Calculated properties

* Al-rich (1 1 1) antiphase boundary with displacement vector 1/2[1 -1 1] in CsCl-type OsAl: r²SCAN (remark: not checked against measurements) antiphase boundary energy (at the chemical potential of elemental Al) -0.194 J/m²
* a fault with a vector of about [0.44 -0.38 0.5], which began as the Al-rich antiphase boundary on (2 1 0) with displacement vector 1/2[1 -1 1] in CsCl-type RhAl: r²SCAN (remark: not checked against measurements; it slid to another displacement vector as it relaxed) antiphase boundary energy (at the chemical potential of elemental Al) 0.675 J/m²